First-principles data

According to WC, La2AuO4 [I4/mmm, #139] (remark: doubtful) has a density of states within about 0.2 eV of the Fermi energy of 0.064 states/eV per atom.